Simulation summary

ZrNi on ZnO(10-10)
functional: r²SCAN with HSE06 band edges
remark: this method failed its lab check
Schottky barrier to the conduction band: -0.30 eV
Schottky barrier to the valence band: 2.80 eV

Ca2Pt3O8(0001) with a Ti2AlN(0001) overlayer
functional: r²SCAN+rVV10 with HSE06 band edges
remark: this method failed a lab check: a barrier's change between two metals on one substrate
Schottky barrier to the conduction band: 1.73 eV
Schottky barrier to the valence band: 1.24 eV